HSE06 run on C6H10N8O12Sr in C2/c finished: theoretical monolayer bandgap Eg = 3.55 eV